{"compound": "a-HfO2 (6.7 OH/nm²)", "system": "inhibitor layer of trimethoxy(phenyl)silane (bound by SiPh(OMe)3 + H* → SiC8H11O2* + CH4O), 1.19 nm² periodic slab, molecular surface concentration 0.8 nm⁻²", "method": "r2SCAN+rVV10", "remark": "one patch of a glass that a learned potential made; sensitive to the site", "mean length of the Si-O bonds to the surface [Å]": 1.59, "mean length of the O-Hf bonds to the surface [Å]": 2.42, "mean Bader charge of a molecule's largest adsorbed fragment [e]": 0.83, "change in the cell's dipole moment from the uninhibited surface (positive if its positive end points outward) [e Å]": 0.16}
{"compound": "a-Al2O3 (7.2 OH/nm²)", "system": "full inhibitor layer of (tert-butyl)(dimethylamino)dimethylsilane (bound by SiMe2(tBu)(NMe2) + H* → SiC6H15* + C2H7N), 1.11 nm² periodic slab, molecular surface concentration 1.8 nm⁻²", "method": "r2SCAN+rVV10", "remark": "one patch of a glass that a learned potential made; the slab has a lower form; this layer may not form", "mean length of the Si-O bonds to the surface [Å]": 1.64, "mean Bader charge of a molecule's largest adsorbed fragment [e]": 0.83, "change in the cell's dipole moment from the uninhibited surface (positive if its positive end points outward) [e Å]": -0.04}
{"compound": "methyl-functionalized amorphous SiO2 (model of SiOCH) with 2.8 Si-CH3/nm² and 1.4 OH/nm²", "system": "full inhibitor layer of chlorotrimethylsilane (bound by SiMe3Cl + H* → SiC3H9* + HCl), 1.45 nm² periodic slab, molecular surface concentration 0.7 nm⁻²", "method": "r2SCAN+rVV10", "remark": "another form might fill its gaps; one patch of a glass that a learned potential made; the slab may have a lower form; this layer may not form", "mean length of the Si-O bonds to the surface [Å]": 1.66, "mean Bader charge of a molecule's largest adsorbed fragment [e]": 0.87, "change in the cell's dipole moment from the uninhibited surface (positive if its positive end points outward) [e Å]": 0.18}
{"compound": "a-TiO2 (4.1 OH/nm²)", "system": "full inhibitor layer of bis(dimethylamino)dimethylsilane (bound by SiMe2(NMe2)2 + H* → SiC4H12N* + C2H7N), 1.46 nm² periodic slab, molecular surface concentration 2.0 nm⁻²", "method": "r2SCAN+rVV10", "remark": "one patch of a glass that a learned potential made", "mean length of the Si-O bonds to the surface [Å]": 1.66, "mean length of the N-Ti bonds to the surface [Å]": 2.46, "mean Bader charge of a molecule's largest adsorbed fragment [e]": 0.90, "change in the cell's dipole moment from the uninhibited surface (positive if its positive end points outward) [e Å]": 0.75}
{"compound": "amorphous WO3 slab with a surface OH density of 4.1 per nm², modeling the native oxide on tungsten", "system": "full inhibitor layer of trimethoxy(propyl)silane (bound by Si(nPr)(OMe)3 + H* → SiC5H13O2* + CH4O), 1.46 nm² periodic slab, molecular surface concentration 2.0 nm⁻²", "method": "r2SCAN+rVV10", "remark": "one patch of a glass that a learned potential made", "mean length of the Si-O bonds to the surface [Å]": 1.64, "mean Bader charge of a molecule's largest adsorbed fragment [e]": 0.89, "change in the cell's dipole moment from the uninhibited surface (positive if its positive end points outward) [e Å]": 0.75}